trigonal lanthanum oxyselenide (La₂O₂Se) (P-3m1) was studied in DFT-PBEsol, where its crystal density equals 6.415 g cm⁻³, its ⟨d_NN⟩ equals 2.531 Å, its a-axis lattice constant equals 4.047 Å, its lattice constant c equals 7.094 Å and its mean La-site bond distance (CN = 4) equals 2.411 Å. In experiments on it, a = 4.07, c = 7.124 Å (hexagonal La2O3 type).
Within DFT-r2SCAN, Nb2MoN3 (P-6m2) (-3% uniaxial strain along [1-100]) is found to have an a-axis lattice constant of 2.892 Å, a lattice constant c of 16.75 Å, a crystal density of 8.694 g cm⁻³, a ⟨d_NN⟩ of 2.150 Å, a shortest bond length from Nb to its first coordination sphere of 2.170 Å and a maximum first-shell bond length around niobium of 2.224 Å.
Within DFT (LDA), rhombohedral Sn₄S₅Se₃ (R3m) (under biaxial strain of -0.8% in the (0001) plane) is found to have an energy relative to the unstrained structure of 1.048 meV atom⁻¹ and an average in-plane stress (σ_xx + σ_yy)/2 (tensile > 0) of -0.847 GPa.
cubic niobium hemicarbide (Nb₂C) (Fd-3m) was studied in DFT-PBE (remark: doubtful: the cell is unstable against strain in DFT), where its C11 equals 165.5 GPa, its C12 equals 229.5 GPa and its C44 equals 63.48 GPa.
orthorhombic CuScSTe (Pmm2) (-2% uniaxial deformation along [001]) was studied in PET-OMat-S (machine-learned potential) (remark: without LO-TO splitting), where its highest Γ-point phonon frequency equals 371 cm^-1.
Within HSEsol, antiperovskite Sr3SnO (Pm-3m) is found to have a theoretical band gap E_g of 0.17 eV.
Within GW (G0W0@PBE), cubic tungstia (WO₃) (Pm-3m) (-1% uniaxial deformation along [110]) is found to have a theoretical E_g (direct) of 2.175 eV. When unstrained WO3 (P21/c) is measured, the smallest direct gap is 3.5 eV (direct optical gap, photoelectrochemical).
Within DFT (LDA), TiTaNbCo9 (P4mm) is found to have a mean density of states in a window of roughly ±0.4 eV centred on E_F of 1.153 states/eV per atom.
Within DFT-PBE, orthorhombic NbTa₂TiC₄ (Cmmm) (under biaxial strain of +0.8% in the (001) plane) is found to have a mean density of states in a window of roughly ±0.2 eV centred on E_F of 0.321 states/eV per atom, an energy relative to the unstrained structure of 2.675 meV atom⁻¹ and an average in-plane stress (σ_xx + σ_yy)/2 (tensile > 0) of 4.948 GPa.
rhombohedral WHfLi₂Se₆ (R3) was studied in DFT-PBE, where its hole eff. mass (directional harmonic avg.) equals 0.920 mₑ.
An isolated sheet of InAsSTe₂ was studied in DFT-PBE (remark: doubtful: it includes the strain energy of another functional's geometry), where its enthalpy of formation equals -0.04 eV atom⁻¹.
orthorhombic NiRuHf₂ (Immm) was studied in DFT-PBE, where its mean density of states in a window of roughly ±0.4 eV centred on E_F equals 0.770 states/eV per atom.
Within DFT (LDA), trigonal LiNa₃S₄ (P-3m1) (+2.4% equibiaxial strain in (0001), other strain components zero) is found to have a ⟨d_NN⟩ of 2.489 Å, a shortest bond length from Na to its first coordination sphere of 2.760 Å and a maximum first-shell bond length around sodium of 2.901 Å.
monoclinic In₄Ag₃Sb (Pm) was studied in DFT-PBEsol, where its shortest bond length from Sb to its first coordination sphere equals 2.803 Å and its maximum first-shell bond length around antimony equals 3.003 Å.
Within DFT-r2SCAN, WC-type niobium(III) nitride (remark: doubtful: it includes the strain energy of another functional's geometry) is found to have an enthalpy of formation of -1.38 eV atom⁻¹. As measured, NbN (phase not stated) has a formation enthalpy of -59 kcal/mol (298 K).
Within SCAN, orthorhombic Ta₂TiZrSi₂ (Amm2) (remark: doubtful: it includes the strain energy of another functional's geometry) is found to have an enthalpy of formation of -0.23 eV atom⁻¹.